crystal & symmetry & system & functional & remark & result & observed \\
\hline
MgTe & Fm-3m & at 1 GPa & PBEsol & without LO-TO splitting & highest zone-center phonon 166 cm⁻¹ & MgTe (phase not stated) at ambient pressure: zone-centre TO phonon 235 cm⁻¹ (300 K, Raman spectroscopy) \\
Ga4AlAsBi4 & R3m & on the lattice of Ga4AlAsSb4 & r2SCAN & - & density of states within about 0.2 eV of the Fermi level 0.049 states/eV per atom & - \\
Ti$_{2}$Si & I4/mcm & - & HSE06 & - & density of states within about 0.2 eV of the Fermi level 0.303 states/eV per atom & - \\
TaRh & P4/mmm & - & r2SCAN & - & density of states within about 0.4 eV of the Fermi level 0.743 states/eV per atom; highest zone-centre vibration of the computed cell 223.9 cm⁻¹ & - \\